Simulation summary

Li3LaO3 (space group P21/m) was studied in r²SCAN, where its net spin moment equals 0.00 μB per atom.
Within r²SCAN+rVV10, SrSb2O2S2 (space group C2/m) is found to have a ρ of 4.65 g cm⁻³ and a cohesive energy per atom of 4.18 eV atom⁻¹.
Ir3Zn2Ge (space group P-3m1) was studied in a learned potential, quasi-harmonic to first order, on a structure that the potential relaxed and DFT didn't, where its average linear thermal expansion coefficient at room temperature (machine-learning potential) equals 9.6 ppm/°C, its average linear CTE (300–1000 K, MLIP) equals 9.9 ppm/°C, its thermodynamic Grüneisen parameter at room temperature computed with a machine-learned interatomic potential equals 2.33, its MLIP-predicted isochoric thermal pressure coefficient at room temperature equals 6.73 MPa/K, its MLIP-predicted coefficient of thermal expansion αa at room temperature equals 9.6 ppm/°C and its αb (300 K, MLIP) equals 9.6 ppm/°C.
Ta2Pt2GaAl (space group P-4m2) was studied in r²SCAN, where its mean atomic volume equals 18.2 Å^3/atom.
CsInBr3 (space group P21/c) was studied in r²SCAN+rVV10, where its mean atomic volume equals 40.5 Å^3/atom.
ScGaBr6 (space group P312) was studied in r²SCAN+D4, where its net spin moment equals 0.00 μB per atom.
Within HSE, W2B2O9 (space group Cmm2) is found to have a calculated Eg (direct) of 4.06 eV.
NaCaSb (space group Pnma) was studied in r²SCAN+rVV10, where its net spin moment equals 0.00 μB per atom.
BaCuScS3 (space group Cmcm) was studied in r²SCAN, where its formation energy per atom equals -1.89 eV atom⁻¹.
Within GGA-PBE, K2HgSiS4 (space group I-4) is found to have a mean atomic volume of 27.4 Å^3/atom.
Within r²SCAN, Sc2MgOs (space group P4/mmm) is found to have a formation energy per atom of -0.37 eV atom⁻¹.
CaTiOF4 (space group Cc) was studied in r²SCAN, where its mean atomic volume equals 14.1 Å^3/atom.
trigonal barium disilicide (space group P-3m1) (face: (0 0 1)) was studied in r²SCAN, where its γ_(001) for the most stable termination equals 0.91 J/m².
Within r²SCAN, AcAgBi2 (space group I4/mmm) is found to have a ρ of 10.21 g cm⁻³, a signed distance to the hull of all other phases (positive above) of -13 meV atom⁻¹, a cohesive energy per atom of 3.40 eV atom⁻¹ and a N(EF) of 0.27 per eV per atom.
cubic perovskite BaNbO3 was studied in PBE0, where its calculated energy gap equals 0.00 eV.
Within PBEsol, for the best-conducting or the mean polarisation, Li2Sb (space group P-62m) (wavelength: 555, thickness: 10) is found to have a photon energy at which the imaginary part of the interband dielectric function reaches 1 (highest-conductivity polarization or polarization average) of 0.91 eV.
dipotassium diselenide (KSe) (space group Immm) (temperature: 600, doping: 21) was studied in r²SCAN, where its calculated band gap (+) or band overlap (−) with spin–orbit coupling equals 1.19 eV.
CaCdS2 (space group R-3m) was studied in a calculation of effective masses (r²SCAN on HSE06's structure, without spin-orbit coupling), where its mean hole effective mass mh* equals 0.68 m_0, its electron DOS mass equals 0.24 m_0, its electron effective mass in the lightest direction equals 0.23 m_0, its effective electron mass mn* in the direction of largest mass equals 0.26 m_0, its splitting between the lowest and next conduction bands at the conduction band minimum equals 1.74 eV and its DOS effective mass md* for holes equals 2.30 m_0.
Within derived from perturbation theory for the dielectric response (r²SCAN), Cs3Sc2Cl9 (space group R-3c) is found to have a greatest of the three principal refractive indices of 1.72 and a maximum principal value of the scandium Born effective charge tensor of 3.39 e.
Within r²SCAN, dithallium tritelluride (Tl2Te3) (space group Pnma) is found to have a low-frequency dielectric constant of 47.8.
V2Pd2Ga (space group I4/mmm) was studied in GGA-PBE, where its lowest Drude plasma frequency in any crystal direction equals 3.83 eV, its intraband plasma frequency maximised over crystal directions equals 4.32 eV, its root-mean-square band velocity at EF equals 3.29 10⁵ m/s, its product of bulk resistivity and electron mean free path equals 12.0 10⁻¹⁶ Ω m², its minimum ρλ over the transport axes equals 12.0 10⁻¹⁶ Ω m² and its highest ρλ among the transport axes equals 12.2 10⁻¹⁶ Ω m².
Within r²SCAN+rVV10, K2MgSe2 (space group Ibam) is found to have a ρ of 2.85 g cm⁻³, a signed distance to the hull of all other phases (positive above) of -29 meV atom⁻¹ and a cohesive energy per atom of 3.27 eV atom⁻¹.
Within r²SCAN, LiB3 (space group P6/mmm) is found to have a net spin moment of 0.00 μB per atom.
Within r²SCAN+rVV10, Cs2GeBrCl3 (space group Cm) is found to have a formation energy per atom of -1.72 eV atom⁻¹.